crystal; symmetry; case; functional; remark; electron effective mass m* [m_0]
Ba2NaAgCu2O4; P-1; -; DFT-PBE; doubtful; 1.13
clinoenstatite-type magnesium metagermanate; -; -; DFT-PBE; -; 0.35
monoclinic LiNH₂O₃; P2₁/c, monoclinic; sheet, 2L; DFT-r2SCAN; doubtful; 5.47
beta-gallium selenide; P6₃/mmc, hexagonal; sheet, 3L; PBE+D3(BJ); -; 0.13
rhombohedral ordered Ga₀.₈Al₀.₂P₀.₄As₀.₆; R3m, rhombohedral; -; DFT (LDA); -; 0.08
BiSbSeS₂; -; sheet; LAK; -; 0.18
Lu2O3; R-3c; -; rVV10; -; 0.38
orthorhombic ordered Cs₀.₅Rb₀.₅PbCl₁.₅I₀.₅Br; Pmm2, orthorhombic; -; DFT-PBE; -; 0.24
orthorhombic InAlO₃; Imma, orthorhombic; -; DFT-PBEsol; -; 0.27
trigonal ordered Na₀.₅Li₀.₅Se₀.₇₅S₀.₂₅; P3m1, trigonal; -; revPBE; -; 0.28
CdMnBr₃Cl; -; sheet; WC; -; 1.02
tetragonal LuVSe₄; I4₁/amd, tetragonal; -; LAK; -; 0.57